Computed values

Crystal, System, Theory, Remark, Intrinsic activation barrier (referenced to the adsorbed reactants) [eV], E(TS) − E(separated reactants) [eV], Reverse barrier from the adsorbed products [eV]
(111) surface of germanium with every outermost atom terminated by a single hydrogen atom, "etch step (*Ge)SiHCl2 + HF(g) → *GeH + SiHCl2F(g) (HF breaking the last Si-Ge back bond), cell area 1.25 nm²", HSE06-D3(BJ)//r2SCAN+rVV10 with a ωB97M-V cluster correction, r2SCAN+rVV10 missed its lab check on barriers, 1.70, 1.51, 2.67
"OH-terminated SiO2(101) (α-cristobalite, single silanols, 4.9 OH nm⁻²)", "etch step (*CH2)SiF(CH3)2 + HF(g) → *CH3 + SiF2(CH3)2(g) (HF breaking the last Si-C back bond), cell area 1.63 nm²", r2SCAN+rVV10, this method missed its lab check on barriers, 1.51, 1.13, 2.72